Crystal & Symmetry & Method & Result \\
\hline
C$_{8}$H$_{12}$ClN$_{3}$O$_{3}$S & P2$_{1}$, #4 & r2SCAN+rVV10 & N 2p electron count per atom (filled states) 3.4; nitrogen 2p band centre (filled states only, valence band top at zero) -6.04 eV; S 3p electron count per atom (filled states) 4.0; sulfur 3p band centre (filled states only, valence band top at zero) -2.01 eV; Cl 3p electron count per atom (filled states) 5.7; chlorine 3p band centre (filled states only, valence band top at zero) -1.26 eV \\
Ba$_{2}$KO & Cmme, #67 & r2SCAN+rVV10 & K 3p electron count per atom (filled states) 6.0; DOS-weighted average of E − E$_{F}$ over occupied K 3p states -16.05 eV; Ba 5p electron count per atom (filled states) 5.9; DOS-weighted average of E − E$_{F}$ over occupied Ba 5p states -14.27 eV; O 2p electron count per atom (filled states) 5.3; DOS-weighted average of E − E$_{F}$ over occupied O 2p states -3.98 eV \\
ordered Mg$_{0.5}$Zn$_{0.5}$Ag & Imm2, #44 & r2SCAN meta-GGA & Ag 4d electron count per atom (filled states) 9.9; DOS-weighted average of E − E$_{F}$ over occupied Ag 4d states -5.34 eV; Zn 3d electron count per atom (filled states) 10; DOS-weighted average of E − E$_{F}$ over occupied Zn 3d states -7.68 eV \\
dicalcium nitride hydride & Fd$\bar{3}$m, #227 & r2SCAN meta-GGA & N 2p electron count per atom (filled states) 4.9; nitrogen 2p band centre (filled states only, valence band top at zero) -0.50 eV; H 1s electron count per atom (filled states) 1.6; hydrogen 1s band centre (filled states only, valence band top at zero) -3.28 eV \\
TiCr$_{2}$La$_{2}$RaO$_{9}$ & Cmmm, #65 & r2SCAN+U & La 5d electron count per atom (filled states) 1.1; lanthanum 5d band centre (filled states only, valence band top at zero) -3.47 eV; La 4f electron count per atom (filled states) 0.2; lanthanum 4f band centre (filled states only, valence band top at zero) -2.44 eV; Cr 3d electron count per atom (filled states) 4.1; chromium 3d band centre (filled states only, valence band top at zero) -2.34 eV \\
FeMn$_{2}$GeC & C2/m, #12 & r2SCAN meta-GGA & Ge 4p electron count per atom (filled states) 3.3; DOS-weighted average of E − E$_{F}$ over occupied Ge 4p states -3.89 eV; C 2p electron count per atom (filled states) 3.6; DOS-weighted average of E − E$_{F}$ over occupied C 2p states -5.01 eV \\
Sc$_{2}$SbS & R3m, #160 & r2SCAN meta-GGA & Sc 3d electron count per atom (filled states) 1.9; DOS-weighted average of E − E$_{F}$ over occupied Sc 3d states -2.47 eV; Sb 5s electron count per atom (filled states) 1.6; DOS-weighted average of E − E$_{F}$ over occupied Sb 5s states -9.35 eV; Sb 5p electron count per atom (filled states) 3.9; DOS-weighted average of E − E$_{F}$ over occupied Sb 5p states -2.42 eV \\
Au$_{2}$Pd$_{2}$Mg & C2/m, #12 & r2SCAN meta-GGA & Pd 4d electron count per atom (filled states) 9.5; DOS-weighted average of E − E$_{F}$ over occupied Pd 4d states -2.42 eV; Au 5d electron count per atom (filled states) 9.8; DOS-weighted average of E − E$_{F}$ over occupied Au 5d states -4.51 eV \\
RuLuBa$_{2}$O$_{6}$ & Fm$\bar{3}$m, #225 & r2SCAN meta-GGA & Ru 4d electron count per atom (filled states) 5.6; ruthenium 4d band centre (filled states only, valence band top at zero) -4.19 eV; O 2p electron count per atom (filled states) 5.0; oxygen 2p band centre (filled states only, valence band top at zero) -2.61 eV \\
Zn$_{2}$Au$_{5}$Sr$_{5}$ & C2/m, #12 & r2SCAN meta-GGA & Au 5d electron count per atom (filled states) 9.9; DOS-weighted average of E − E$_{F}$ over occupied Au 5d states -4.70 eV; Zn 3d electron count per atom (filled states) 10; DOS-weighted average of E − E$_{F}$ over occupied Zn 3d states -7.75 eV \\
ordered Hf$_{0.5}$Zr$_{1.5}$Zn & P4/mmm, #123 & r2SCAN meta-GGA & Hf 5d electron count per atom (filled states) 3.0; DOS-weighted average of E − E$_{F}$ over occupied Hf 5d states -1.45 eV; Zr 4d electron count per atom (filled states) 3.4; DOS-weighted average of E − E$_{F}$ over occupied Zr 4d states -1.58 eV; Zn 3d electron count per atom (filled states) 9.9; DOS-weighted average of E − E$_{F}$ over occupied Zn 3d states -7.27 eV \\
Au$_{7}$Pd$_{5}$Sr & Imm2, #44 & r2SCAN meta-GGA & Pd 4d electron count per atom (filled states) 9.4; DOS-weighted average of E − E$_{F}$ over occupied Pd 4d states -2.36 eV; Au 5d electron count per atom (filled states) 9.8; DOS-weighted average of E − E$_{F}$ over occupied Au 5d states -3.97 eV \\
AgAuCl6 & C2/m & r2SCAN+rVV10 & Ag 4d electron count per atom (filled states) 9.8; silver 4d band centre (filled states only, valence band top at zero) -2.68 eV; Au 5d electron count per atom (filled states) 9.0; gold 5d band centre (filled states only, valence band top at zero) -4.38 eV; Cl 3p electron count per atom (filled states) 5.3; chlorine 3p band centre (filled states only, valence band top at zero) -2.75 eV \\
Ba4Pd3 & I-43d & r2SCAN meta-GGA & Ba 5p electron count per atom (filled states) 6.0; DOS-weighted average of E − E$_{F}$ over occupied Ba 5p states -14.09 eV; Pd 4d electron count per atom (filled states) 9.7; DOS-weighted average of E − E$_{F}$ over occupied Pd 4d states -2.66 eV \\
Ni2In-type calcium difluoride & P6$_{3}$/mmc, #194 & r2SCAN meta-GGA & F 2p electron count per atom (filled states) 5.8; fluorine 2p band centre (filled states only, valence band top at zero) -1.77 eV \\
CoCa$_{7}$N$_{6}$ & Pbcn, #60 & r2SCAN meta-GGA & Co 3d electron count per atom (filled states) 7.0; cobalt 3d band centre (filled states only, valence band top at zero) -4.04 eV; N 2p electron count per atom (filled states) 4.7; nitrogen 2p band centre (filled states only, valence band top at zero) -1.79 eV \\